Computed values

## ordered Ga0.25Al0.75As0.5Sb0.5 [No. 6]
SevenNet-0 (machine-learned potential) results
Debye characteristic temperature from elastic data: 249.6 K

## ordered Rb0.5K1.5SeBr6 [No. 115]
DFT (PBE) results
remark: doubtful
directionally averaged hole effective mass (harmonic mean): 1.196 m0

## 2H-copper indium oxide [No. 194], neutral In self-interstitial (In_i), simulation box of 32 atoms
DFT (PBEsol) results
maximum host-atom displacement Δr_max: 0.527 angstrom

## In2AlPSb2 [P3m1], neutral In vacancy (next to 1 P and 3 Sb), 24-atom cell
DFT (PBEsol) results
DOS within ~0.4 eV of EF: 0.304 states/eV per atom

## (100)-oriented FeB-type titanium monosilicide surface [No. 62], 12.9 Å thick layer
DFT (PBEsol) results
specific surface energy: 2.6 J m-2

## C, sheet
PBE+D3(BJ) results
electron work function: 4.2 eV

## BiSbSeTe2 [Cm], (010) surface, 8.5 Å film
DFT (PBE) results
specific surface energy: 0.2 J m-2

## (11-20)-oriented CSi3 surface [No. 156], 6.7 Å thick layer
DFT (PBEsol) results
avg. NN distance rNN: 1.976 angstrom
vertical distance between the film's topmost and bottommost nuclei: 6.500 angstrom
minimum nearest-neighbour distance: 1.821 angstrom

## (010)-oriented TiCuAl4 surface [No. 38], 5.9 Å thick layer
SevenNet-l3i5 (machine-learned potential) results
specific surface energy: 1.3 J m-2

## GaAl3P4 [Pmn21]
PBEsol+D3 results
theoretical maximum gap around the Fermi energy: 1.360 eV
theoretical gap between the highest occupied and lowest unoccupied levels: 1.360 eV

## ordered GaP0.5Sb0.5 [No. 6]
MACE-MPA-0 (machine-learned potential) results
formation energy from the elements: -0.3 eV per atom

## AsSbS3 [No. 12]
DFT-LDA results
bulk elastic modulus: 32 GPa

## ordered AlSe0.5S0.5 [No. 160], neutral antisite S on the Se sublattice (S_Se), simulation box of 28 atoms
PBE+D3(BJ) results
average displacement of first-nearest-neighbor atoms away from the defect site: -0.045 angstrom
maximum host-atom displacement Δr_max: 0.053 angstrom

## (10-10)-oriented α-quartz silicon dioxide surface, 7.2 Å thick layer
Tersoff (force field) results
specific surface energy: 2.5 J m-2
expt.: surface energy 1.03 J/m² (quartz, single crystal, (10-10) face, fracture surface energy, may include dissipation, double cantilever beam cleavage)

## hexagonal zinc(II) selenide, Mg substitutional on Zn (Mg_Zn), substitution level 1/18
DFT (PBE) results
a: 4.062 angstrom
c lattice constant: 6.667 angstrom
average of the 4 shortest interatomic distances from the doping site: 2.568 angstrom
change in average atomic volume: 0.785 %

## (11-20)-oriented TiCrSe2 surface [No. 164], 3.6 Å thick layer
DFT-LDA results
remark: doubtful: it includes the strain energy of another functional's geometry
specific surface energy: 0.7 J m-2